Calculated properties

Task: estimate the ωB97M-V/SMD//B3LYP-D4 with no outer waters result for [Sr(C5H7O2)(OH)(H2O)5](aq) (distorted dodecahedral, singlet, ligand bound by 2 carbonyl O; ligand, in any protonation state: acetylacetonate).
Answer: lowest Wiberg bond order from Sr to the ligand's carbonyl O 0.05, highest Wiberg bond order from Sr to the ligand's carbonyl O 0.07, Sr–OH Wiberg bond index 0.06, lowest Sr–H2O bond order (Wiberg) 0.03 and max. WBI(Sr–OH2) 0.05